{"formula": "elementary step CHOH* → HCO* + H* on D0₂₃-type ZrAl3(110) with Al termination", "xc": "harmonic transition-state theory on r²SCAN+rVV10//rev-vdW-DF2", "remark": "the same calculation in rev-vdW-DF2 missed its lab check on barriers", "log10 k_f(200 °C) in s⁻¹": 6.6, "log10 k_f(300 °C) in s⁻¹": 7.6, "log10 k_f(400 °C) in s⁻¹": 8.2, "log10 of the reverse rate coefficient in s⁻¹ per surface site at 300 °C, for unit coverages of the reacting species": 1.0}
{"formula": "amorphous oxide with a metal composition of In:Ga:Zn = 4:2:3", "case": "O atom (bonded to 2 In and 1 Ga; 4.00 Å from the defect) at an O vacancy holding one H (charge -1; as H on metal; the missing O was bonded to 1 In, 1 Ga and 2 Zn; nearest metals Zn at 1.6 Å, Ga at 1.7 Å, Zn at 2.0 Å, In at 2.6 Å and Zn at 3.2 Å)", "xc": "r²SCAN", "remark": "not checked against measurements; a learned potential made the glass; it may ionize in a larger cell; metals trap two of the electrons, and in HSE06 such forms are almost never as stable as charge +1; without the cell's charged background, about 0.2 eV higher per unit of positive charge; with the core hole its sign may differ", "initial-state oxygen 1s core-electron binding energy minus its mean value in the film without defects [eV]": 0.11, "initial-state contribution to the O 1s binding energy shift, referenced to the same atom with no defect present [eV]": -0.02}
{"formula": "hexagonal Zr", "sg": "No. 194", "case": "Cd diffusion by exchange with a vacancy, on Zr's site, paired with a vacancy of Zr", "xc": "PBEsol on r²SCAN geometries", "remark": "not checked against measurements", "E_m in the (001) plane [eV]": 0.78, "upper limit on the migration energy for diffusion in all three dimensions [eV]": 0.85, "peak energy of the highest impurity–vacancy exchange step, measured from the most strongly bound impurity–vacancy pair [eV]": 0.78, "solute–vacancy binding energy (positive = attractive) [eV]": 0.06}
{"formula": "solid Ni(tBu-dad)2", "case": "molecular crystal, space group P21/c", "xc": "PBE0-D4//rev-vdW-DF2", "remark": "the same calculation in rev-vdW-DF2 missed its lab check on differences between like compounds; melting and decomposition are ignored; this method overstates metal-organics' vapor pressures, on average over tenfold", "log10 VP (Pa, 25 °C)": -0.9, "log10 VP (Pa, 125 °C)": 3.5, "log10 VP (Pa, 175 °C)": 4.9, "log10 VP (Pa, 225 °C)": 6.1, "T_sub(P_vap = 1 Torr) [K]": 361}